First-principles data

B substituting for Si in plane 1 (site 1, 4 Si neighbors) at the a-Zr0.50Si0.50/Si interface, sample 3 by a tunnelling model on r2SCAN (VASP, relaxed) -> log₁₀[ρ_c/(Ω cm²)] -8.84
S_Si in the film at the a-Ti0.50Si0.50/Si interface (wide sample 6, site 10, coordination: 5 Ti, 3 Si) by a tunnelling model on HSE06 + SOC -> log₁₀[ρ_c/(Ω cm²)] -8.97
B_Si defect coordinated to 1 Ti and 4 Si at site 1 in plane 2 of Si/a-Ti0.50Si0.50 junction sample 11 by a tunnelling model on r2SCAN (our DFT code, on VASP's structure) -> log₁₀[ρ_c/(Ω cm²)] -8.91
Sb_Si defect coordinated to 1 Ti and 4 Si at site 4 in plane 2 of Si/a-Ti0.50Si0.50 junction sample 15 by a tunnelling model on r2SCAN (our DFT code, on VASP's structure) -> log₁₀[ρ_c/(Ω cm²)] -9.30
In-for-Ge substitution in the amorphous layer of the Ti0.50(Si,Ge)0.50/Si0.5Ge0.5 junction (wide sample 3, site 17, local environment: 5 Ti, 1 Ge, 3 Si) by a tunnelling model on HSE06 + SOC -> log₁₀[ρ_c/(Ω cm²)] -8.82
gallium dopant occupying germanium site 11, surrounded by 5 Ti, 2 Ge and 1 Si, in the film of an a-Ti0.50(Si,Ge)0.50-on-Si0.5Ge0.5 contact (sample 11) by a tunnelling model on r2SCAN (VASP, relaxed) -> log₁₀[ρ_c/(Ω cm²)] -9.14
Al for Si in plane 5 (site 1, with 2 Ge and 2 Si as neighbours) at a contact of amorphous Ti0.33(Si,Ge)0.67 on Si0.5Ge0.5, sample 3 by a tunnelling model on r2SCAN (VASP, relaxed) -> log₁₀[ρ_c/(Ω cm²)] -9.44
B in a void of the film (site 1, with 3 Ti and 5 Ge as neighbours) at a contact of amorphous Ti0.50Ge0.50 on Ge, sample 2 by a tunnelling model on r2SCAN (our DFT code, unrelaxed) -> log₁₀[ρ_c/(Ω cm²)] -9.00
Sb-doped a-Ti0.33(Si,Ge)0.67/Si0.5Ge0.5 contact sample 4 (dopant on Si site 1, plane 4, coordination: 1 Ge + 3 Si) by a tunnelling model on HSE06 + SOC -> log₁₀[ρ_c/(Ω cm²)] -9.45
B for Si in plane 2 (site 2, with 4 Si as neighbours) at a contact of amorphous Hf0.50Si0.50 on Si, sample 1 by a tunnelling model on HSE06 + SOC -> log₁₀[ρ_c/(Ω cm²)] -8.96
As-doped a-Ti0.33(Si,Ge)0.67/Si0.5Ge0.5 contact sample 4 (dopant on Si site 1, plane 4, coordination: 1 Ge + 3 Si) by a tunnelling model on HSE06 + SOC -> log₁₀[ρ_c/(Ω cm²)] -9.43
In_Si defect coordinated to 1 Ti and 4 Si at site 4 in plane 2 of Si/a-Ti0.50Si0.50 junction sample 19 by a tunnelling model on r2SCAN (VASP, relaxed) -> log₁₀[ρ_c/(Ω cm²)] -9.20